When Si₀.₅Ge₀.₅(100)-(2×1), with one H on each dimer atom, after adsorbing 2.4 HCl per nm² (A = 1.23 nm² per surface cell) is calculated with r2SCAN+rVV10 (remark: a rebuilt layer, which a real surface needn't reach; from a provisional projection; one random arrangement of the alloy), the mean ICOHP per H–Ge bond, added H with 1 Ge neighbours is -5.95 eV.
When H-saturated Ge(110) (one H bonded to each top Ge atom) after 0.7 HF per nm² have been adsorbed (A = 1.36 nm² per surface cell) is calculated with r2SCAN+rVV10 (remark: a rebuilt layer, which a real surface needn't reach; from a provisional projection), the mean ICOHP per H–Ge bond, added H with 1 Ge neighbours is -5.90 eV and the ICOBI_avg (H–Ge) for added H with 1 H–Ge bonds is 0.87.